formula, symmetry, method, absolute value of the spin moment μS at the Co site (SOC included) [Bohr magnetons]
Zr3CoSn2, #62, r2SCAN, 1.42